Calculated properties

Formula & Symmetry & Functional & Voigt–Reuss–Hill shear modulus [GPa] & Young's modulus (Voigt–Reuss–Hill average) [GPa] & Poisson's ratio νH in the Hill approximation & Polycrystalline longitudinal sound velocity [km s⁻¹] & Polycrystalline shear wave velocity [km s⁻¹] & Debye characteristic temperature from elastic data [K] \\
\hline
CdISbSe2 & C2/m & PET-OMAD-S (machine-learned potential) & 13.84 & 36.26 & 0.310 & 2.852 & 1.497 & 164.3 \\